{"compound": "KAlH2", "space_group": "Cmcm, no. 63", "method": "r²SCAN", "r²SCAN energy gap without spin-orbit interaction [eV]": 1.40}
{"compound": "C16H12FNO5S", "space_group": "P-1, no. 2", "method": "r²SCAN", "r²SCAN energy gap without spin-orbit interaction [eV]": 3.63}
{"compound": "C9H9BrO", "space_group": "P21/c, no. 14", "method": "r²SCAN", "r²SCAN energy gap without spin-orbit interaction [eV]": 4.20}
{"compound": "C8H17N3O4", "space_group": "P21, no. 4", "method": "r²SCAN", "r²SCAN energy gap without spin-orbit interaction [eV]": 5.00}
{"compound": "Na2H2Te", "space_group": "C2/c, no. 15", "method": "r²SCAN", "r²SCAN energy gap without spin-orbit interaction [eV]": 3.45}
{"compound": "Rb3Y3SnS8", "space_group": "R-3m, no. 166", "method": "r²SCAN", "r²SCAN energy gap without spin-orbit interaction [eV]": 1.08}
{"compound": "Sr4PtTi3O12", "space_group": "P4/m, no. 83", "method": "r²SCAN", "r²SCAN energy gap without spin-orbit interaction [eV]": 1.48}
{"compound": "Na2LiCdBr5", "space_group": "Cmc21", "method": "r²SCAN", "r²SCAN energy gap without spin-orbit interaction [eV]": 3.58}
{"compound": "HgAs", "space_group": "R-3m, no. 166", "method": "r²SCAN", "r²SCAN energy gap without spin-orbit interaction [eV]": 0.44}
{"compound": "C4H3NO4S4", "space_group": "P21/c, no. 14", "method": "r²SCAN", "r²SCAN energy gap without spin-orbit interaction [eV]": 1.42}
{"compound": "TlNpO3(TeO3)", "space_group": "P1, no. 1", "method": "r²SCAN", "r²SCAN energy gap without spin-orbit interaction [eV]": 1.25}
{"compound": "Bi14O16(SeO4)5", "space_group": "C2", "method": "r²SCAN", "r²SCAN energy gap without spin-orbit interaction [eV]": 3.06}
{"compound": "Li3IO4", "space_group": "Pmn21, no. 31", "method": "r²SCAN", "r²SCAN energy gap without spin-orbit interaction [eV]": 3.85}
{"compound": "Ba2SrGa2As4", "space_group": "C2/m, no. 12", "method": "r²SCAN", "r²SCAN energy gap without spin-orbit interaction [eV]": 0.17}
{"compound": "BaPtWO6", "space_group": "P312, no. 149", "method": "r²SCAN", "r²SCAN energy gap without spin-orbit interaction [eV]": 2.10}
{"compound": "PbB12H12", "space_group": "P31c", "method": "r²SCAN", "r²SCAN energy gap without spin-orbit interaction [eV]": 4.39}